Simulation summary

a-SiO₂ (4.1 Si-CH₃/nm²), etch step (*O)2Si(CH3)2 + H2O(g) → (*O)2Si(CH3)(OH) + CH4(g) (H2O replacing CH3), central Si with r(Si–O) = 1.64, 1.65 Å and r(Si–C) = 1.84, 1.85 Å before reaction, scissile bond 1.85 Å, A_cell = 1.45 nm² by transition-state theory on HSE06-D3(BJ)//r2SCAN+rVV10 with a CCSD(T) cluster correction (remark: r2SCAN+rVV10 missed its lab check on barriers; may include the release of crowding strain; one patch of a glass that a learned potential made; one site of one small amorphous model) → log10 of the rate constant of crossing the barrier in s⁻¹ (from the adsorbed state, 25 °C) -30.0, log10 of the rate constant of crossing the barrier in s⁻¹ (from the adsorbed state, 250 °C) -12.4, log10 of the rate constant of crossing the barrier in s⁻¹ (from the adsorbed state, 600 °C) -3.1
clean Ge(001)-(2×1) surface, reaction GeH3C4H9(g) → GeH2C4H9* + H* (dissociative adsorption) at neighbouring atoms of two dimers in one row (bare Ge and bare Ge), lateral cell area of 2.56 nm² by transition-state theory on rev-vdW-DF2//r2SCAN+rVV10 (remark: r2SCAN+rVV10 missed its lab check on barriers; a state with two lone dangling bonds may have a lower, spin-polarized form) → log10 of the rate constant of crossing the barrier in s⁻¹ (from the adsorbed state, 300 °C) 7.5, log10 of the rate constant of crossing the barrier in s⁻¹ (from the adsorbed state, 400 °C) 8.2, log10 of the rate constant of crossing the barrier in s⁻¹ (from the adsorbed state, 500 °C) 8.7
otherwise clean InN(10-10), reaction CH3* → CH2* + H* (decomposition of an adsorbed fragment; the group's H moves to a surface N atom that is three or more bonds from its site, and its C atom bonds to a surface In atom that is two bonds from its site) at two bonded surface atoms (In-CH3 and N-H), 1.61 nm² cell by transition-state theory on HSE06-D3(BJ)//r2SCAN+rVV10 (remark: r2SCAN+rVV10 missed its lab check on barriers; its electronic state is in doubt; the path was followed in a higher electronic state) → log10 of the rate constant of crossing the barrier in s⁻¹ (400 °C) 2.8, log10 of the rate constant of crossing the barrier in s⁻¹ (550 °C) 4.6, log10 of the rate constant of crossing the barrier in s⁻¹ (700 °C) 5.8
β-Si3N4(0001) with 6.0 NH2 and 6.0 NH per nm², reaction N-H* + SiHCl3 → N-SiHCl2* + HCl (first ligand exchange), 1.50 nm² cell by transition-state theory on ωB97M-V//r2SCAN+rVV10 (remark: r2SCAN+rVV10 missed its lab check on barriers; a lower path may exist) → log10 of the rate constant of crossing the barrier in s⁻¹ (from the adsorbed state, 100 °C) 5.1, log10 of the rate constant of crossing the barrier in s⁻¹ (from the adsorbed state, 200 °C) 6.5
Si0.5Ge0.5(100)-(2×1), with one H on each dimer atom, etch step (*Si)Ge(OH)3 + H2O(g) + H2O(g) → *SiH + Ge(OH)4(g) + H2O(g) (H2O breaking the last Ge-Si back bond, with a second H2O as the proton's relay; once the site has reacted with 2 H2O), at the Ge that starts bonded to O at 1.78, O at 1.79, O at 1.80 and Si at 2.39 Å, whose 2.39 Å bond breaks, 1.22 nm² cell by transition-state theory on r2SCAN+rVV10 (remark: this method missed its lab check on barriers; a lower path may exist; one random arrangement of the alloy) → log10 of the rate constant of crossing the barrier in s⁻¹ (from the adsorbed state, 25 °C) -20.2, log10 of the rate constant of crossing the barrier in s⁻¹ (from the adsorbed state, 250 °C) -6.3, log10 of the rate constant of crossing the barrier in s⁻¹ (from the adsorbed state, 600 °C) 1.0
otherwise clean Si(001)-2x1 strained in plane by +3.0%, reaction SiH2Cl* → SiHCl* + H* (decomposition of an adsorbed fragment; the group's H moves to a surface Si atom that is three or more bonds from its site, and its Si atom bonds to a surface Si atom that is two bonds from its site) at the two atoms of one dimer (Si-SiH2Cl and Si-Cl), lateral cell area of 2.51 nm² by transition-state theory on r2SCAN+rVV10 (remark: this method missed its lab check on barriers; a bare dimer is flat rather than buckled in some state; a lower path may exist; on this stretched face a flat dimer may be lower; the reference surface relaxed to a lower form) → log10 of the rate constant of crossing the barrier in s⁻¹ (400 °C) 2.8, log10 of the rate constant of crossing the barrier in s⁻¹ (600 °C) 5.2, log10 of the rate constant of crossing the barrier in s⁻¹ (800 °C) 6.6, log10 of the rate constant of crossing the barrier in s⁻¹ (1000 °C) 7.7
hydroxylated monoclinic HfO2(-111), with 2.3 terminal OH and 2.3 bridging OH per nm², reaction O-H* + AlHMe2 → O-AlMe2* + H2 (first ligand exchange), 1.31 nm² cell by transition-state theory on RPBE//r2SCAN+rVV10 (remark: r2SCAN+rVV10 missed its lab check on barriers) → log10 of the rate constant of crossing the barrier in s⁻¹ (from the adsorbed state, 100 °C) 6.4, log10 of the rate constant of crossing the barrier in s⁻¹ (from the adsorbed state, 200 °C) 8.0, log10 of the rate constant of crossing the barrier in s⁻¹ (from the adsorbed state, 300 °C) 9.0, log10 of the rate constant of crossing the barrier in s⁻¹ (from the adsorbed state, 400 °C) 9.7